Computed values

- orthorhombic Mn2PuO6 in Pnnm: r²SCAN+U magnetization M 1.11 μB/atom
- orthorhombic Ti5Si2As2 in Cmce: DFT (r2SCAN) colour parameter L* 72, a* coordinate in CIELAB color space 3, CIE 1976 b* coordinate 0.00, colour coordinate C* (CIELAB) 3
- tetragonal NpPd2Si2 in I4/mmm: DFT (r2SCAN) principal component of the electric field gradient at the palladium site 0.39 ×10²¹ V/m², EFG asymmetry parameter η at the Pd site 0.79, size of the Pd NMR quadrupolar coupling C_Q 6.21 MHz, highest Pd NQR frequency 1.70 MHz, principal component of the electric field gradient at the silicon site 1.15 ×10²¹ V/m², EFG asymmetry parameter η at the Si site 0.04
- cubic LaMgCuGa in F-43m: DFT (r2SCAN) unscreened Drude plasma frequency ħω_p 4.93 eV, ħω of the lowest plasmon 12.39 eV, threshold photon energy ħω_ib for interband absorption 0.31 eV, −ε_1/ε_2 at 633 nm 0.38, percentage of solar radiation absorbed by an opaque slab 41 %, T_vis of a 10 nm film 25 %
- tetragonal Nb2FePtSn2 in I-42d: r²SCAN shifted to the HSE06 gap n(0) 4.48, clamped-ion dielectric permittivity ε(∞) 20.0, real part of the complex refractive index at 589 nm 7.11, Δn(λ → ∞) 0.030, birefringence (λ = 589 nm) 0.419, direct optical absorption onset E_onset at 1 μm⁻¹ 1.80 eV
- rhombohedral MgPt4CuAl2 in R-3m: DFT (r2SCAN) real part of the dielectric constant at a wavelength of 633 nm -5.6, imaginary part of the dielectric function at 633 nm 9.4
- tetragonal CaPd2Sn2 in P4/nmm: DFT (r2SCAN) theoretical band gap with SOC 0.00 eV
- trigonal Cs3TlW2S8 in P-3m1: r²SCAN+rVV10 shifted to the HSE06 gap n(0) 2.31, clamped-ion dielectric permittivity ε(∞) 5.33, real part of the complex refractive index at 589 nm 2.58, Δn(λ → ∞) 0.006, birefringence (λ = 589 nm) 0.058, direct optical absorption onset E_onset at 1 μm⁻¹ 2.73 eV